formula	symmetry	theory	V/N [Å³ per atom]
tetragonal ordered Pd$_2$CuIn$_{0.5}$Ga$_{0.5}$	#139	r²SCAN	14.6